DFT results

alpha-cristobalite BeF2 [P41212] | r2SCAN shifted to the HSE06 gap | direct absorption onset at α = 1 μm⁻¹ 11.32 eV | theoretical absorption threshold measured from the band-gap energy 0.65 eV | direct absorption onset at α = 10 μm⁻¹ 11.65 eV | optical absorption coefficient for vertical transitions at a wavelength of 589 nm 0.00 per μm | limiting efficiency of a 0.5-micrometre-thick solar cell based on the direct absorption spectrum 0.0 %
Pr2Fe2O3S2 [I4/mmm] | r2SCAN shifted to the HSE06 gap (remark: 4f levels left out) | direct absorption onset at α = 1 μm⁻¹ 3.24 eV | theoretical absorption threshold measured from the band-gap energy 0.23 eV | direct absorption onset at α = 10 μm⁻¹ 3.29 eV | optical absorption coefficient for vertical transitions at a wavelength of 589 nm 0.00 per μm | limiting efficiency of a 0.5-micrometre-thick solar cell based on the direct absorption spectrum 2.2 %
Cs2LaTbS4 [P2/m] | r2SCAN+rVV10 shifted to the HSE06 gap (remark: 4f levels left out) | direct absorption onset at α = 1 μm⁻¹ 3.38 eV | theoretical absorption threshold measured from the band-gap energy 0.26 eV | direct absorption onset at α = 10 μm⁻¹ 3.70 eV | optical absorption coefficient for vertical transitions at a wavelength of 589 nm 0.00 per μm | limiting efficiency of a 0.5-micrometre-thick solar cell based on the direct absorption spectrum 1.8 %
zinc chromate (ZnCrO4) [C2/m] | r2SCAN shifted to the HSE06 gap | direct absorption onset at α = 1 μm⁻¹ 3.72 eV | theoretical absorption threshold measured from the band-gap energy 0.13 eV | direct absorption onset at α = 10 μm⁻¹ 3.89 eV | optical absorption coefficient for vertical transitions at a wavelength of 589 nm 0.00 per μm | limiting efficiency of a 0.5-micrometre-thick solar cell based on the direct absorption spectrum 0.6 %
MgSnF4 [C2/c] | r2SCAN shifted to the HSE06 gap | direct absorption onset at α = 1 μm⁻¹ 5.01 eV | theoretical absorption threshold measured from the band-gap energy 0.44 eV | direct absorption onset at α = 10 μm⁻¹ 5.17 eV | optical absorption coefficient for vertical transitions at a wavelength of 589 nm 0.00 per μm | limiting efficiency of a 0.5-micrometre-thick solar cell based on the direct absorption spectrum 0.0 %
La2NiSnO6 [R-3] | r2SCAN+U shifted to the HSE06 gap | direct absorption onset at α = 1 μm⁻¹ 5.06 eV | theoretical absorption threshold measured from the band-gap energy 0.31 eV | direct absorption onset at α = 10 μm⁻¹ 5.76 eV | optical absorption coefficient for vertical transitions at a wavelength of 589 nm 0.00 per μm | limiting efficiency of a 0.5-micrometre-thick solar cell based on the direct absorption spectrum 0.0 %
magnesium ferrite (MgFe2O4) [C2/m] | r2SCAN+U shifted to the HSE06 gap | direct absorption onset at α = 1 μm⁻¹ 3.65 eV | theoretical absorption threshold measured from the band-gap energy 0.12 eV | direct absorption onset at α = 10 μm⁻¹ 3.89 eV | optical absorption coefficient for vertical transitions at a wavelength of 589 nm 0.00 per μm | limiting efficiency of a 0.5-micrometre-thick solar cell based on the direct absorption spectrum 0.7 %
Rb3Ho2YS6 [C2/m] | r2SCAN+rVV10 shifted to the HSE06 gap (remark: 4f levels left out) | direct absorption onset at α = 1 μm⁻¹ 3.92 eV | theoretical absorption threshold measured from the band-gap energy 0.70 eV | direct absorption onset at α = 10 μm⁻¹ 3.99 eV | optical absorption coefficient for vertical transitions at a wavelength of 589 nm 0.00 per μm | limiting efficiency of a 0.5-micrometre-thick solar cell based on the direct absorption spectrum 0.1 %
ordered Cs0.8K0.2Br [I4/mmm] | r2SCAN+rVV10 shifted to the HSE06 gap | direct absorption onset at α = 1 μm⁻¹ 5.50 eV | theoretical absorption threshold measured from the band-gap energy 0.03 eV | direct absorption onset at α = 10 μm⁻¹ 6.13 eV | optical absorption coefficient for vertical transitions at a wavelength of 589 nm 0.00 per μm | limiting efficiency of a 0.5-micrometre-thick solar cell based on the direct absorption spectrum 0.0 %
PbPu2Cl8 [C2/m] | r2SCAN+rVV10 shifted to the HSE06 gap | direct absorption onset at α = 1 μm⁻¹ 3.55 eV | theoretical absorption threshold measured from the band-gap energy 0.07 eV | direct absorption onset at α = 10 μm⁻¹ 5.51 eV | optical absorption coefficient for vertical transitions at a wavelength of 589 nm 0.00 per μm | limiting efficiency of a 0.5-micrometre-thick solar cell based on the direct absorption spectrum 0.7 %
C15H11Br2N3Zn [C2/c] | r2SCAN+rVV10 shifted to the HSE06 gap | direct absorption onset at α = 1 μm⁻¹ 3.69 eV | theoretical absorption threshold measured from the band-gap energy 0.07 eV | direct absorption onset at α = 10 μm⁻¹ 3.93 eV | optical absorption coefficient for vertical transitions at a wavelength of 589 nm 0.00 per μm | limiting efficiency of a 0.5-micrometre-thick solar cell based on the direct absorption spectrum 0.6 %
Zr4O5N2 [P1] | r2SCAN shifted to the HSE06 gap | direct absorption onset at α = 1 μm⁻¹ 3.96 eV | theoretical absorption threshold measured from the band-gap energy 0.55 eV | direct absorption onset at α = 10 μm⁻¹ 4.33 eV | optical absorption coefficient for vertical transitions at a wavelength of 589 nm 0.00 per μm | limiting efficiency of a 0.5-micrometre-thick solar cell based on the direct absorption spectrum 0.1 %
K2LiMnBr5 [Cmc21] | r2SCAN+U+rVV10 shifted to the HSE06 gap | direct absorption onset at α = 1 μm⁻¹ 5.04 eV | theoretical absorption threshold measured from the band-gap energy 0.07 eV | direct absorption onset at α = 10 μm⁻¹ 5.51 eV | optical absorption coefficient for vertical transitions at a wavelength of 589 nm 0.00 per μm | limiting efficiency of a 0.5-micrometre-thick solar cell based on the direct absorption spectrum 0.0 %
TlBe2CrF8 [R-3] | r2SCAN+U shifted to the HSE06 gap | direct absorption onset at α = 1 μm⁻¹ 5.06 eV | theoretical absorption threshold measured from the band-gap energy 0.04 eV | direct absorption onset at α = 10 μm⁻¹ 6.87 eV | optical absorption coefficient for vertical transitions at a wavelength of 589 nm 0.00 per μm | limiting efficiency of a 0.5-micrometre-thick solar cell based on the direct absorption spectrum 0.0 %
MgSO4 [I41/amd] | r2SCAN shifted to the HSE06 gap | direct absorption onset at α = 1 μm⁻¹ 9.04 eV | theoretical absorption threshold measured from the band-gap energy 1.10 eV | direct absorption onset at α = 10 μm⁻¹ 9.75 eV | optical absorption coefficient for vertical transitions at a wavelength of 589 nm 0.00 per μm | limiting efficiency of a 0.5-micrometre-thick solar cell based on the direct absorption spectrum 0.0 %
MnIn2F4 [I4/mmm] | r2SCAN+U shifted to the HSE06 gap | direct absorption onset at α = 1 μm⁻¹ 3.21 eV | theoretical absorption threshold measured from the band-gap energy 0.10 eV | direct absorption onset at α = 10 μm⁻¹ 3.87 eV | optical absorption coefficient for vertical transitions at a wavelength of 589 nm 0.00 per μm | limiting efficiency of a 0.5-micrometre-thick solar cell based on the direct absorption spectrum 2.5 %
LiBe2AlSe4 [I-42m] | r2SCAN shifted to the HSE06 gap | direct absorption onset at α = 1 μm⁻¹ 4.36 eV | theoretical absorption threshold measured from the band-gap energy 0.71 eV | direct absorption onset at α = 10 μm⁻¹ 4.93 eV | optical absorption coefficient for vertical transitions at a wavelength of 589 nm 0.00 per μm | limiting efficiency of a 0.5-micrometre-thick solar cell based on the direct absorption spectrum 0.0 %
PbY2CdO6 [R3] | r2SCAN shifted to the HSE06 gap | direct absorption onset at α = 1 μm⁻¹ 3.20 eV | theoretical absorption threshold measured from the band-gap energy 0.38 eV | direct absorption onset at α = 10 μm⁻¹ 3.64 eV | optical absorption coefficient for vertical transitions at a wavelength of 589 nm 0.00 per μm | limiting efficiency of a 0.5-micrometre-thick solar cell based on the direct absorption spectrum 3.5 %
calcium thiosilicate (Ca2SiS4) [P21] | r2SCAN shifted to the HSE06 gap | direct absorption onset at α = 1 μm⁻¹ 4.42 eV | theoretical absorption threshold measured from the band-gap energy 0.47 eV | direct absorption onset at α = 10 μm⁻¹ 4.89 eV | optical absorption coefficient for vertical transitions at a wavelength of 589 nm 0.00 per μm | limiting efficiency of a 0.5-micrometre-thick solar cell based on the direct absorption spectrum 0.0 %
Rb3GdI4Br2 [C2] | r2SCAN+rVV10 shifted to the HSE06 gap | direct absorption onset at α = 1 μm⁻¹ 4.62 eV | theoretical absorption threshold measured from the band-gap energy 0.10 eV | direct absorption onset at α = 10 μm⁻¹ 5.70 eV | optical absorption coefficient for vertical transitions at a wavelength of 589 nm 0.00 per μm | limiting efficiency of a 0.5-micrometre-thick solar cell based on the direct absorption spectrum 0.0 %
Sn4O(PO4)2 [P21/c] | r2SCAN shifted to the HSE06 gap | direct absorption onset at α = 1 μm⁻¹ 4.19 eV | theoretical absorption threshold measured from the band-gap energy 0.07 eV | direct absorption onset at α = 10 μm⁻¹ 4.34 eV | optical absorption coefficient for vertical transitions at a wavelength of 589 nm 0.00 per μm | limiting efficiency of a 0.5-micrometre-thick solar cell based on the direct absorption spectrum 0.0 %
RbZnScCl6 [P-31c] | r2SCAN+rVV10 shifted to the HSE06 gap | direct absorption onset at α = 1 μm⁻¹ 5.35 eV | theoretical absorption threshold measured from the band-gap energy 0.01 eV | direct absorption onset at α = 10 μm⁻¹ 5.72 eV | optical absorption coefficient for vertical transitions at a wavelength of 589 nm 0.00 per μm | limiting efficiency of a 0.5-micrometre-thick solar cell based on the direct absorption spectrum 0.0 %
lanthanum zirconate (La2Zr2O7) [Cmc21] | r2SCAN shifted to the HSE06 gap | direct absorption onset at α = 1 μm⁻¹ 5.52 eV | theoretical absorption threshold measured from the band-gap energy 0.18 eV | direct absorption onset at α = 10 μm⁻¹ 5.99 eV | optical absorption coefficient for vertical transitions at a wavelength of 589 nm 0.00 per μm | limiting efficiency of a 0.5-micrometre-thick solar cell based on the direct absorption spectrum 0.0 %
FrCrV2O7 [P2/c] | r2SCAN+U shifted to the HSE06 gap | direct absorption onset at α = 1 μm⁻¹ 3.40 eV | theoretical absorption threshold measured from the band-gap energy 0.26 eV | direct absorption onset at α = 10 μm⁻¹ 3.51 eV | optical absorption coefficient for vertical transitions at a wavelength of 589 nm 0.00 per μm | limiting efficiency of a 0.5-micrometre-thick solar cell based on the direct absorption spectrum 1.7 %